First-principles data

Formula	Symmetry	System	Theory	Result
Pd5CuAs	P4/mmm	Ge substituting for As, 1 in 4	r2SCAN	unit-cell edge length a 3.955 Å; unit-cell edge length c 6.793 Å; avg. dopant–NN distance (8 neighbors) 2.482 Å; change in cell volume per atom -0.094 %
Sc5Sn3	P63/mcm	Bi substituting for Sn, 1 in 12	r2SCAN	unit-cell edge length a 8.440 Å; unit-cell edge length c 6.092 Å; avg. dopant–NN distance (11 neighbors) 3.186 Å; change in cell volume per atom 0.299 %